Relaxed structures from a DFT study of Ruddlesden-Popper Sr4Ti3O10 with 2 Ba for Sr in 2 formula units; lowest arrangement found, stress-free

They can include metastable forms, forms that only their symmetry keeps from distorting, and reference structures, such as a clean host or a free molecule. Many lattices were held, and may come from another functional. Learned potentials proposed many of the starting structures, and made any amorphous part.

A crystal, started in the Ruddlesden–Popper n = 3 structure (BaSr3Ti3O10), loosely relaxed in PBEsol with the lattice free:
{"group": "Amm2", "cell": {"a": 5.54, "b": 28.139, "c": 5.541}, "sites": [["Ba", "4e", 0.5, 0.0695, 0.5017], ["O", "4c", 0.2459, 0, 0.7512], ["O", "4c", 0.2463, 0, 0.2431], ["O", "4d", 0, 0.07, 0.4971], ["O", "4d", 0, 0.21, 0.4983], ["O", "4e", 0.5, 0.07, 0.9988], ["O", "4e", 0.5, 0.2101, 0.9981], ["O", "8f", 0.2482, 0.1407, 0.7505], ["O", "8f", 0.2488, 0.1407, 0.2473], ["Sr", "4d", 0, 0.0685, 0.004], ["Sr", "4d", 0, 0.2024, 0.0014], ["Sr", "4e", 0.5, 0.2027, 0.5013], ["Ti", "2a", 0, 0, 0.5064], ["Ti", "2b", 0.5, 0, 0.0057], ["Ti", "4d", 0, 0.1416, 0.5029], ["Ti", "4e", 0.5, 0.1415, 0.0027]]}

A crystal, started in the Ruddlesden–Popper n = 3 structure (BaSr3Ti3O10), loosely relaxed in PBEsol with the lattice free:
{"group": "Ama2", "cell": {"a": 5.54, "b": 28.15, "c": 5.54}, "sites": [["Ba", "4b", 0.25, 0.3195, 0.2529], ["O", "4b", 0.25, 0.0399, 0.7493], ["O", "4b", 0.25, 0.18, 0.7484], ["O", "4b", 0.25, 0.32, 0.7498], ["O", "4b", 0.25, 0.46, 0.7494], ["O", "8c", 0.0001, 0.25, 0.9981], ["O", "8c", 0.0015, 0.1093, 0.4983], ["O", "8c", 0.0021, 0.1093, 0.0018], ["Sr", "4b", 0.25, 0.0475, 0.2526], ["Sr", "4b", 0.25, 0.1811, 0.2551], ["Sr", "4b", 0.25, 0.4527, 0.2525], ["Ti", "4b", 0.25, 0.1085, 0.7541], ["Ti", "4b", 0.25, 0.25, 0.7572], ["Ti", "4b", 0.25, 0.3916, 0.7539]]}

A crystal, started in the Ruddlesden–Popper n = 3 structure (BaSr3Ti3O10), relaxed in PBEsol with the lattice free:
{"group": "Cm", "cell": {"a": 5.539, "b": 5.539, "c": 14.343, "beta": 101.13}, "sites": [["Ba", "2a", 0.4289, 0, 0.8621], ["O", "2a", 0.0731, 0, 0.141], ["O", "2a", 0.211, 0, 0.4186], ["O", "2a", 0.2893, 0.5, 0.5784], ["O", "2a", 0.4307, 0.5, 0.8612], ["O", "4b", 0.1078, 0.2502, 0.7162], ["O", "4b", 0.2547, 0.2502, 0.0053], ["O", "4b", 0.3903, 0.2503, 0.2788], ["Sr", "2a", 0.0647, 0.5, 0.1385], ["Sr", "2a", 0.199, 0.5, 0.403], ["Sr", "2a", 0.295, 0, 0.5928], ["Ti", "2a", 0.1362, 0, 0.281], ["Ti", "2a", 0.3552, 0.5, 0.7147], ["Ti", "2a", 0.4951, 0.5, 0.0033]]}

A crystal, started in the Ruddlesden–Popper n = 3 structure (BaSr3Ti3O10), relaxed in r2SCAN+rVV10 with the lattice free:
{"group": "Cm", "cell": {"a": 5.547, "b": 5.547, "c": 14.394, "beta": 101.1}, "sites": [["Ba", "2a", 0.4295, 0, 0.8622], ["O", "2a", 0.0715, 0, 0.141], ["O", "2a", 0.2092, 0, 0.418], ["O", "2a", 0.2889, 0.5, 0.5787], ["O", "2a", 0.4303, 0.5, 0.8614], ["O", "4b", 0.1075, 0.2501, 0.7161], ["O", "4b", 0.254, 0.2503, 0.0058], ["O", "4b", 0.3893, 0.2502, 0.2785], ["Sr", "2a", 0.0667, 0.5, 0.1388], ["Sr", "2a", 0.2001, 0.5, 0.4032], ["Sr", "2a", 0.2951, 0, 0.5923], ["Ti", "2a", 0.1378, 0, 0.2806], ["Ti", "2a", 0.3559, 0.5, 0.7148], ["Ti", "2a", 0.4972, 0.5, 0.0036]]}

A crystal, started in the Ruddlesden–Popper n = 3 structure (BaSr3Ti3O10), relaxed in LDA with the lattice free:
{"group": "I4mm", "cell": {"a": 3.88, "c": 27.894}, "sites": [["Ba", "2a", 0, 0, 0.5698], ["O", "2a", 0, 0, 0.0703], ["O", "2a", 0, 0, 0.2119], ["O", "2a", 0, 0, 0.7914], ["O", "2a", 0, 0, 0.9302], ["O", "4b", 0, 0.5, 0.1427], ["O", "4b", 0, 0.5, 0.3615], ["O", "4b", 0, 0.5, 0.4981], ["Sr", "2a", 0, 0, 0.2993], ["Sr", "2a", 0, 0, 0.4314], ["Sr", "2a", 0, 0, 0.7045], ["Ti", "2a", 0, 0, 0.1434], ["Ti", "2a", 0, 0, 0.8603], ["Ti", "2a", 0, 0, 0.9991]]}
